trigonal Sr-In compound Sr2In (P31m, no. 157), neutral native indium interstitial, 27-atom supercell
functional: MS-B86bl
mean density of states in a window of roughly ±0.4 eV centred on E_F: 0.779 states/eV per atom

Ba3Ta2O7 (I4/mmm)
functional: DFT-PBEsol
mean density of states in a window of roughly ±0.4 eV centred on E_F: 0.245 states/eV per atom

tetragonal Co-Ni compound CoNi8 (I4/mmm, no. 139), copper dopant on a nickel site (next to 1 Co and 11 Ni), 1 of 24 replaced
functional: DFT-r2SCAN
mean density of states in a window of roughly ±0.4 eV centred on E_F: 1.089 states/eV per atom
degree of spin polarisation around E_F: -74.40 %
cell spin magnetic moment: 22.91 μB
maximum local spin moment: 2.079 μB

Sc10BC (C2/m)
functional: DFT-r2SCAN
mean density of states in a window of roughly ±0.4 eV centred on E_F: 1.281 states/eV per atom

rhombohedral lanthanum germanide LaGe3 (R-3m, no. 166), neutral germanium monovacancy (12-fold site), 48-atom supercell
functional: DFT-PBEsol
mean density of states in a window of roughly ±0.4 eV centred on E_F: 0.463 states/eV per atom

tetragonal Au-In compound AuIn2 (I4/mcm, no. 140)
functional: DFT-HSE06
mean density of states in a window of roughly ±0.4 eV centred on E_F: 0.312 states/eV per atom

orthorhombic Sc-Ni-Sn compound Sc5Ni2Sn (Fmmm, no. 69), palladium dopant on a nickel site, 1 of 8 replaced
functional: HISS
remark: doubtful: it relaxed to a cell whose proportions differ from the given one's by over 8%
mean density of states in a window of roughly ±0.4 eV centred on E_F: 0.606 states/eV per atom

rhombohedral zinc vanadium iron oxide Zn2VFe3O8 (R-3m, no. 166), sulfur dopant on an oxygen site (next to 3 Fe and 1 Zn), 1 of 16 replaced
functional: BEEF-vdW
mean density of states in a window of roughly ±0.4 eV centred on E_F: 0.498 states/eV per atom
degree of spin polarisation around E_F: -3.29 %
cell spin magnetic moment: 25.69 μB
maximum local spin moment: 3.780 μB

A15 Cr3Pt, rhenium dopant on a platinum site, 25% Re-doped
functional: MS0
mean density of states in a window of roughly ±0.4 eV centred on E_F: 1.175 states/eV per atom

Cu3Au-type TiPt3, sodium dopant on a platinum site, 1 of 24 replaced
functional: DFT-PBEsol
mean density of states in a window of roughly ±0.4 eV centred on E_F: 0.818 states/eV per atom

cubic V-Mo compound VMo (Fd-3m, no. 227), neutral molybdenum monovacancy, 32-atom supercell
functional: HISS
mean density of states in a window of roughly ±0.4 eV centred on E_F: 0.731 states/eV per atom

hexagonal Sr-Mg-Ag compound SrMg3Ag2 (P6/mmm, no. 191), neutral native silver interstitial, 36-atom supercell
functional: DFT-HSE06
mean density of states in a window of roughly ±0.4 eV centred on E_F: 0.434 states/eV per atom

rhombohedral Ti-V-Fe compound Ti2V3Fe (R-3m, no. 166), manganese dopant on a titanium site, 1 of 8 replaced
functional: DFT-PBEsol
mean density of states in a window of roughly ±0.4 eV centred on E_F: 0.905 states/eV per atom
degree of spin polarisation around E_F: 9.25 %
maximum local spin moment: 1.907 μB

hexagonal niobium telluride Nb3Te4 (P63/m, no. 176), indium dopant on a niobium site, 1 of 18 replaced
functional: HISS
mean density of states in a window of roughly ±0.4 eV centred on E_F: 0.212 states/eV per atom

antiperovskite La3InN (Pm-3m, no. 221), neutral lanthanum monovacancy, 40-atom supercell
functional: LAK
mean density of states in a window of roughly ±0.4 eV centred on E_F: 0.500 states/eV per atom

tetragonal ordered Mg3In0.75Ga0.25 (P4/mmm, no. 123), zinc dopant on a magnesium site (site 4 of 5), 1 of 48 replaced
functional: MS-B86bl
mean density of states in a window of roughly ±0.4 eV centred on E_F: 0.372 states/eV per atom